First-principles data

Crystal; Symmetry; System; Theory; Result
tetragonal YGe2TaO8; I-4m2; -; LDA; median energy of the optical transitions 8.425 eV
beta-MgMoO4; C2/m; substitutional Te on the Mo site (TeMo) (site 1 of 2), sublattice concentration 1/4; PBEsol; median energy of the optical transitions 7.405 eV
rhombohedral Ba3SiS2O3; R3m; -; r2SCAN; median energy of the optical transitions 7.736 eV
Lu2Zr2O7 pyrochlore; -; -; PBEsol; "median energy of the optical transitions 8.264 eV; hole mass (harmonic mean over directions) 1.216 m_e"
BaLuAgS3; Cmcm; -; HSE06; median energy of the optical transitions 6.353 eV
orthorhombic Bi2GeO5; Cmc2_1; -; evGW@r²SCAN; median energy of the optical transitions 8.477 eV
orthorhombic KAu2AsSe4; I222; -; PBE0; median energy of the optical transitions 5.925 eV
triclinic Bi4YIn3O12; P1; -; HSE06; median energy of the optical transitions 7.494 eV